When Mg4ScTi3Rh4Pt4 (P-42m) is calculated with DFT-r2SCAN (remark: doubtful: the cell and its end members may not have kept one structure), the ΔE_mix vs. P-42m MgScRhPt and P-42m MgTiRhPt is -2.566 meV atom⁻¹.